DFT results

Crystal; System; Functional; Remark; Vertical defect level above the valence band edge of amorphous La2O3, charge state +1 to 0 [eV]; Reorganisation energy released in charge state 0 after vertical charge transition from +1 [eV]; Vertical defect level above the valence band edge of amorphous La2O3, charge state 0 to +1 [eV]; Reorganisation energy released in charge state +1 after vertical charge transition from 0 [eV]; Configuration coordinate displacement ΔQ for the +1/0 transition [amu^½ Å]
oxygen vacancy (V_O) close to the interface between amorphous La2O3 and amorphous HfO2; interface 2, depth 5.2 Å into a-HfO2, 3 hafnium neighbors; HSE06; "one site in one model; a metastable level; includes a wider rearrangement of the stack; not converged with the cell's size; this method missed its lab check; includes rebonding"; 4.75; 1.31; 1.99; 1.45; 32.2